Simulation summary

## Ni<sub>3</sub>Pd<sub>4</sub>Co<sub>3</sub> (space group Cm), uniaxially strained by -2.4% along [100]
GGA-PBEsol results
magnetic moment: 0.9 μB/atom

## NiCo<sub>2</sub>Fe (space group P4/mmm), ε<sub>biax</sub> = -0.5% in the (100) plane
GGA-PBEsol results
magnetic moment: 1.6 μB/atom